Computed values

non-crystalline InGaZnO4 formed by cooling at 3 kelvin per picosecond, In atom (bonded to 6 O at 2.05 to 2.43 Å) (the lower in coupling of 2 such), undefected host, quenched structure no. 4
functional: r2SCAN with semicore states
remark: such values missed their lab check, which had only other elements; a learned potential made the glass; the sign means little, as η is near 1
QCC C_Q for In-115: -350 MHz